First-principles data

Formula & Symmetry & System & Functional & Remark & Change in unrelaxed cleavage energy per Zn atom with respect to the pristine crystal [eV] & σ_max of the rigid traction–separation curve (estimated at the r²SCAN peak position) [GPa] & Relative shift of the maximum traction from the pure-crystal value, estimated at the opening of maximum traction in r2SCAN [%] \\
\hline
molybdenum & #229 & (100) cleavage through a layer of substitutional Zn on Mo sites, Zn coverage 2.52 atoms nm⁻² or 1 per 4 primitive 1×1 cells, no net cell charge, cleavage through a 1.58 Å interlayer gap & RPBE on rescaled r2SCAN geometries & not checked against measurements; may be of another magnetic state & -2.07 & 33.8 & -9.0 \\